Computed values

When BaSbO2Cl (Cmcm) is calculated with r²SCAN+rVV10, the calculated energy band gap is 3.33 eV.
When Ag8RuV7F48 (R-3) is calculated with r2SCAN (remark: the magnetic order is undecided), the largest atom-resolved magnetic moment is 1.57 μ_B, the magnetization is 0.04 T and the energy change from FM to the most stable non-FM ordering is 0.0 meV per magnetic atom.
When Cs2NaInF6 (Fm-3m) is calculated with HSE06, the calculated energy band gap is 7.82 eV.
When LuSc7Cr8Te8O48 (P-1) is calculated with r²SCAN+U, the bulk modulus B is 177 GPa.
When the (001) surface of Fe4GaAl3 (Pmmm) is calculated with r2SCAN, the E_ads(O) from r2SCAN is -1.10 eV, the E_ads(N) from r2SCAN is -1.13 eV and the r2SCAN-calculated ΔΔE_ads(N − O) is -0.029 eV.
We ran RPBE on the (110) surface of Th2Zr3Si4 (P41212) (remark: on (110), next to Si, Th and Zr) and found that its RPBE dissociative adsorption energy of N2 (adjacent fragments) is -3.01 eV.
When trigonal Sr4Ta2O9 (P-3c1) is calculated with r2SCAN, the average volume per atom is 15.3 Å^3/atom.
We ran r2SCAN on the orthorhombic Na3Au2Bi3(010) surface (Cmcm) and found that its work function is 3.31 eV.
We ran r2SCAN on monoclinic GaAl(PO4)2 (C2) and found that its density ρ is 2.80 g/cm3, its decomposition energy ΔEd (compound minus competing phases) is 8 meV/atom and its cohesive energy per atom is 5.55 eV atom⁻¹.
We ran the study of a defect in HSE06 (with r²SCAN's lattice and size correction) on Ru on Ga's site in InGaN2 (I-42d) and found that its HSE06 energy separation between the deepest defect level and the nearest band edge is 0.66 eV.
When monoclinic Ti8Si8C (Pm) (spin-paired calculation) is calculated with r2SCAN, the average volume per atom is 14.2 Å^3/atom.
We ran r2SCAN on tetragonal Hf3Ge2 (P4/mbm) and found that its net magnetization is 0.00 μB/atom.
When MnCoAs (Pnma) is calculated with r2SCAN, the E_form is -0.29 eV atom⁻¹.
We ran r²SCAN+rVV10 on the B2 ScCu(211) surface and found that its work function is 3.36 eV.
We ran r²SCANh on rhombohedral HgGaSbTe (R3m) and found that its E_form is -0.24 eV atom⁻¹.
We ran r2SCAN on orthorhombic BaGa2O3S (Imm2) and found that its bulk modulus B is 70 GPa.